At the optB88-vdW//rev-vdW-DF2 level, the reaction Ir(hfac)(CO)2* + H* → Ir(CO)2* + Hhfac* on Ir(100) (Hhfac: hexafluoroacetylacetone (enol), hfac: hexafluoroacetylacetonate) (remark: this method puts whole depositions too far uphill) shows a reaction energy (each species adsorbed separately) of -0.53 eV. At the RPBE//r²SCAN+rVV10 level, the reaction F* + H* → HF (ligand's removal by adsorbed hydrogen; following HF → F* + H*) on clean Pt(111) (A = 1.07 nm² per surface cell) (remark: not checked against measurements; its electronic state is in doubt) shows a reaction energy (to the separated products) of -0.75 eV, a reaction energy (to the adsorbed products, before desorption) of -0.70 eV and a desorption energy of the gaseous product of -0.05 eV. At the PBE0-D3(BJ) on r²SCAN+rVV10 geometries level, the reaction Ge-S + HBr → Ge-Br + H-S of one molecule with one Ge-S bond in amorphous-phase GeS₂ (lowest among the bonds of this kind examined) (remark: the same calculation in r2SCAN+rVV10 missed its lab check on reaction energies; a learned potential made the glass; the attacked bond doesn't fully break) shows a reaction energy (from the free gas and the empty glass, negative if favourable) of -1.17 eV. At the ωB97M-V//r²SCAN+rVV10 with a CCSD(T) cluster correction level, the etch step (*NH)3SiF + HF(g) + NH3(g) → (*NH)2SiF2 + *NH2 + NH3(g) (HF breaking the Si-N back bond, with NH3 as the proton's relay; NH in place of three of the site's O neighbours) on SiO₂(101) (α-cristobalite) with a surface hydroxyl density of 4.9 nm⁻² in the form of single silanols (surface area of 1.63 nm² per cell) (remark: not checked against measurements) shows a reaction energy (from the separated reactants to the separated products) of -0.48 eV, a reaction energy (from the separated reactants to the adsorbed products, before desorption) of -1.02 eV and a desorption energy of the gaseous product of 0.54 eV. According to rev-vdW-DF2, cleavage of SiH₂I₂* into SiH₂I* and I* on CoSi(100) with Co/Si termination and 5.1 preadsorbed I per nm² (in-plane cell area 1.17 nm²) (remark: not checked against measurements; it may split as it lands; the layer rearranges into a higher form than its reference, and a lower one may exist; the search may have missed a lower arrangement of the layer) has a reaction energy (each species adsorbed separately) of 0.76 eV. According to rev-vdW-DF2//r²SCAN+rVV10, the etch step (*N)2(*NH)Si(NH2) + HF(g) → (*N)(*NH)SiF(NH2) + *NH (HF breaking the Si-N back bond (to *N), with a neighbouring group of the surface as the proton's relay) on β-Si₃N₄(0001) passivated by 6.0 NH₂ and 6.0 NH per nm² (surface area of 1.50 nm² per cell) (remark: not checked against measurements) has a reaction energy (from the separated reactants to the product) of -0.10 eV and a reaction energy (from the separated reactants to the product, at the best site found) of -0.27 eV. At the RPBE//rev-vdW-DF2 level, the CH₃C(O)CHC(CH₂)O elimination step Ru(CH₃C(O)CHC(CH₂)O)(acac)2* ⟶ Ru(acac)2* + CH₃C(O)CHC(CH₂)O* on a Ru(101̄1) slab (acac: acetylacetonate) (remark: this method puts whole depositions too far uphill; close to its periodic image, so may depend on the cell's size) shows a reaction energy (each species adsorbed separately) of -0.28 eV. According to rev-vdW-DF2, the dissociation Si₂H₆* → SiH₃SiH₂* + H* on the mixed Ni/Si-terminated NiSi(111) surface precovered with 1.9 dmap per nm² (1.54 nm² cell, dmap: 1-dimethylamino-2-propoxide) (remark: not checked against measurements; an adsorbed state may be short-lived; the layer rearranges into a lower form than its reference; the layer has a lower arrangement that the search missed) has a reaction energy (each species adsorbed separately) of -1.06 eV. According to optB88-vdW//rev-vdW-DF2, the reaction PH2* → PH* + H* on Mo/Si-terminated tetragonal MoSi2(110) (remark: not checked against measurements) has a reaction energy (each species adsorbed separately) of -0.24 eV. According to r²SCAN+rVV10//rev-vdW-DF2, the reaction Rh(MeCp)* → Rh(cyclo[C(CH2)CHCHCHCH])* + H* on Rh(100) (remark: this method puts whole depositions too far uphill; a ligand is bound by another atom than usual; an adsorbate's ring lies on the surface, and has nearly left its metal) has a reaction energy (each species adsorbed separately) of -0.50 eV. According to r²SCAN+rVV10//rev-vdW-DF2, Al(CH₃CH(CH₂)CH₃)3F* → Al(CH₃CH(CH₂)CH₃)3* + F* on the Al-terminated RuAl(100) surface (remark: this method puts whole depositions too far uphill) has a reaction energy (each species adsorbed separately) of 0.44 eV. According to rev-vdW-DF2 on r²SCAN+rVV10 geometries, the reaction Nb-O + HBr → Nb-Br + H-O of one molecule with one Nb-O bond in amorphous-phase Nb₂O₅ (average of 3 typical bonds) (remark: the same calculation in r2SCAN+rVV10 missed its lab check on reaction energies; a learned potential made the glass; the search is unsure in glasses with a metal; many such bonds gave no path; at some sites the attacked bond doesn't fully break) has a reaction energy (from the free gas and the empty glass, negative if favourable) of 0.05 eV.